DFT results

r²SCAN run on Ti2V2AlC3 MAX phase finished: modulus of rigidity (G) = 164 GPa, tensile modulus = 390 GPa
r²SCAN run on AgAs6 [R-3] finished: B_0 = 29 GPa
r2SCAN+rVV10 run on Si3BC3P [R3m, No. 160], temperature: 300, grain: 20 finished: r2SCAN-BTE phonon thermal conductivity at room temperature, maximised over all directions = 406.56 W/mK, mean κ_lat at room temperature with no phonon–isotope scattering (r2SCAN phonon BTE) = 429.74 W/mK, r2SCAN BTE 4ph share of heat-carrying phonon scattering at room temperature = 1.4 %, phonon MFP at 50% of cumulative κ_L at room temperature from the Boltzmann transport equation with r2SCAN = 538.9 nm, κ_ph,a (300 K, r2SCAN BTE) = 406.56 W/mK, lattice contribution to the thermal conductivity along b at room temperature (Boltzmann transport, r2SCAN meta-GGA) = 406.56 W/mK
HSE06+D3 run on LaGaSb2 [C2221, No. 20] finished: formation energy per atom = -0.88 eV per atom
r²SCAN run on Nb2VBi [P42/mmc] finished: crystal density = 10.08 g cm⁻³, formation energy with respect to competing phases = 116 meV per atom, cohesive energy = 4.88 eV per atom, DOS at E_F = 0.28 per eV per atom
HSE run on Cs3CdGaO4 [P212121, No. 19] finished: formation energy per atom = -1.45 eV per atom
r²SCAN run on LiAg2Sb [Cmcm] finished: net magnetic moment μ = 0.00 Bohr magnetons per atom
r²SCAN run on RbLuF4 [P21/c, No. 14] finished: crystal density = 5.59 g cm⁻³, formation energy with respect to competing phases = 15 meV per atom, cohesive energy = 5.37 eV per atom
r2SCAN+rVV10 run on LiY3ZnAs4 [R3m, No. 160] finished: B_0 = 77 GPa
r²SCAN run on Sc4Rh3Ir(101) surface [P4/mmm, No. 123] finished: E_surf = 2.03 J/m^2
r²SCAN run on CrMoO6 [P21/c, No. 14] finished: formation energy per atom = -1.81 eV per atom
r2SCAN+rVV10 run on MgHfN2(10-14) surface [R-3m, No. 166] finished: E_surf = 1.58 J/m^2
r²SCAN run on Zn2Si5O12 [P21, No. 4] finished: static ε_r = 4.7
r2SCAN+rVV10 run on ScAlBr6 [R3] finished: modulus of rigidity (G) = 11 GPa, tensile modulus = 27 GPa
r²SCAN run on Ta6WMnFe8Sb8(111) surface [F-43m, No. 216] finished: E_surf = 1.88 J/m^2
HSE06+D3 run on SrBi2O4 [R-3m] finished: clamped-ion dielectric permittivity ε(∞) = 4.31, wavenumber of the lowest optical phonon at the Γ point = 43 cm^-1, wavenumber of the highest vibrational mode at the Brillouin zone center with TO–LO splitting = 718 cm^-1